DFT results

According to RPBE//rev-vdW-DF2, the formation of CH3CHOH* and H* from CH3CH2OH* on the Ru(0001) slab with Cp preadsorbed at a surface density of 1.9 nm⁻² (1.59 nm² surface supercell) (remark: the clean surface's cell may differ in width) has a transition-state destabilisation relative to the clean surface, both energies referenced to the gas (positive = less stable) of 0.42 eV.
At the RPBE//rev-vdW-DF2 level, the reaction CH3CH2OH* → CH3CH2O* + H* on Mo(110) precovered with 1.7 PhEt per nm² (1.75 nm² cell, PhEt: ethylbenzene) (remark: the search may have missed a lower arrangement of the layer; the clean surface's cell may differ in width) shows a transition-state destabilisation relative to the clean surface, both energies referenced to the gas (positive = less stable) of 0.34 eV.
At the optB88-vdW//rev-vdW-DF2 level, the elementary step H2O2(ad) → OOH(ad) + H(ad) on acac-modified Ir(111) (ligand density 3.1 nm⁻²) (1.61 nm² cell, acac: acetylacetonate) (remark: the same calculation in rev-vdW-DF2 missed its lab check on clean surfaces' barriers; the layer has a lower arrangement that the search missed; the search may have missed a lower arrangement of the layer; it binds differently on the clean surface; the clean surface's cell may differ in width) shows a transition-state destabilisation relative to the clean surface, both energies referenced to the gas (positive = less stable) of 0.11 eV.
At the RPBE//rev-vdW-DF2 level, the reaction SiH3Cl* → SiH3* + Cl* on Si-terminated NiSi2(111) precovered with 7.8 CO per nm² (1.15 nm² cell) (remark: the layer has a lower arrangement that the search missed; the surface itself rearranges; counts from the reactant's rearranged layer; the top may be too high, as its layer is in a higher form than the reactant's; the layer is metastable; it binds differently on the clean surface) shows a transition-state destabilisation relative to the clean surface, both energies referenced to the gas (positive = less stable) of 0.56 eV.
At the r²SCAN+rVV10//rev-vdW-DF2 level, the surface reaction SiHCl3* → SiCl3* + H* on silicon-terminated tetragonal MoSi2(112) precovered with 1.8 C6H6/nm² (1.65 nm² surface supercell) (remark: the same calculation in rev-vdW-DF2 missed its lab check on clean surfaces' barriers; only an estimate, as no saddle converged; the clean surface's cell may differ in width) shows a transition-state destabilisation relative to the clean surface, both energies referenced to the gas (positive = less stable) of -0.20 eV.
According to optB88-vdW//rev-vdW-DF2, the reaction TiCl4* → TiCl3* + Cl* on Al-terminated Al3Ti(110) precovered with 7.1 CH3 per nm² (1.4 nm² surface supercell) (remark: the same calculation in rev-vdW-DF2 missed its lab check on clean surfaces' barriers; the layer has a lower arrangement that the search missed; the surface itself rearranges; the layer rearranges into a higher form than its reference, and a lower one may exist; the search may have missed a lower arrangement of the layer; the layer is metastable; getting through the layer probably has a higher barrier; only an estimate, as no saddle converged; it binds differently on the clean surface) has a transition-state destabilisation relative to the clean surface, both energies referenced to the gas (positive = less stable) of 1.72 eV.
According to r²SCAN+rVV10//rev-vdW-DF2, the decomposition of adsorbed SiHCl3 to adsorbed SiHCl2 and adsorbed Cl on silicon-terminated CoSi2(111) with 16.1 preadsorbed silicon atoms per square nanometer (1.12 nm² surface supercell) (remark: the same calculation in rev-vdW-DF2 missed its lab check on clean surfaces' barriers; it binds differently on the clean surface) has a transition-state destabilisation relative to the clean surface, both energies referenced to the gas (positive = less stable) of -0.21 eV.
According to rev-vdW-DF2, the elementary step Pt(CH3)2(CO)2* → Pt(CH2)(CH3)(CO)2* + H* on the Si-precovered (15.8 per nm²) Si-terminated PtSi(011) surface, axes b < a < c (1.58 nm² surface supercell) (remark: this method missed its lab check on clean surfaces' barriers; the surface itself rearranges; the search may have missed a lower arrangement of the layer; a lower path, on which other bonds change too, may exist; it binds differently on the clean surface) has a transition-state destabilisation relative to the clean surface, both energies referenced to the gas (positive = less stable) of 1.03 eV.
According to RPBE//rev-vdW-DF2, the step Cu(acac)2* → Cu(acac)* + acac* on the (001) face of θ-CuAl2 with Al termination, precovered by 3.8 CH3 adsorbates per nm² (1.83 nm² cell, acac: acetylacetonate) (remark: the surface itself rearranges; the search may have missed a lower arrangement of the layer; the clean surface's value is doubtful) has a transition-state destabilisation relative to the clean surface, both energies referenced to the gas (positive = less stable) of 1.11 eV.
At the rev-vdW-DF2 level, the reaction Si3H8* → SiH3SiH2SiH2* + H* on Si-terminated MnP-type RhSi(011) (axes b < a < c) precovered with 4.4 CH2CHCH2 per nm² (1.58 nm² cell) (remark: this method missed its lab check on clean surfaces' barriers; the layer rearranges into a higher form than its reference, and a lower one may exist; the clean surface was searched harder than the layer; it binds differently on the clean surface) shows a transition-state destabilisation relative to the clean surface, both energies referenced to the gas (positive = less stable) of 2.20 eV.
According to RPBE//rev-vdW-DF2, (CH3)2NNH2* dissociation to CH3N(CH2)NH2* and H* on Rh(111) with 1.9 preadsorbed methylcyclopentadienyl groups per nm² (1.57 nm² surface supercell) (remark: the clean surface's cell may differ in width) has a transition-state destabilisation relative to the clean surface, both energies referenced to the gas (positive = less stable) of 0.59 eV.
According to RPBE//rev-vdW-DF2, the reaction SiH4* + F* → SiH3* + HF* on Si-terminated tetragonal WSi2(112) precovered with 16.9 F per nm² (1.24 nm² surface supercell) (remark: the layer has a lower arrangement that the search missed; the surface itself rearranges; the layer rearranges into a higher form than its reference, and a lower one may exist; may include a further rebuilding of the surface) has a transition-state destabilisation relative to the clean surface, both energies referenced to the gas (positive = less stable) of 2.51 eV.
At the r²SCAN+rVV10//rev-vdW-DF2 level, the reaction Ni(Me-amd)2* → Ni(CH3NC(CH3)NCH2)(Me-amd)* + H* on Al/Ni-terminated NiAl(110) precovered with 12.2 Al per nm² (1.64 nm² cell, Me-amd: N,N'-dimethylacetamidinate) (remark: the same calculation in rev-vdW-DF2 missed its lab check on clean surfaces' barriers; the surface itself rearranges; the clean surface was searched harder than the layer; it binds differently on the clean surface) shows a transition-state destabilisation relative to the clean surface, both energies referenced to the gas (positive = less stable) of -0.64 eV.
At the optB88-vdW//rev-vdW-DF2 level, Co(CH2CHCH2)(CO)3* → Co(CH2CHCH2)(CO)2* + CO* on H-precovered (15.4 nm⁻²) Co/Si-terminated CoSi(100) (1.56 nm² surface supercell) (remark: the same calculation in rev-vdW-DF2 missed its lab check on clean surfaces' barriers; the clean surface's value is doubtful) shows a transition-state destabilisation relative to the clean surface, both energies referenced to the gas (positive = less stable) of 1.21 eV.
According to rev-vdW-DF2, the reaction Sc(Me-amd)3* → Sc(CH3NC(CH3)NCH2)(Me-amd)2* + H* on Al/Sc-terminated Al3Sc(111) precovered with 10.3 Sc per nm² (2.03 nm² cell, Me-amd: N,N'-dimethylacetamidinate) (remark: this method missed its lab check on clean surfaces' barriers; the barrier may be too high, as the path starts above the reactants' lowest state; the surface itself rearranges; it binds differently on the clean surface) has a transition-state destabilisation relative to the clean surface, both energies referenced to the gas (positive = less stable) of -4.76 eV.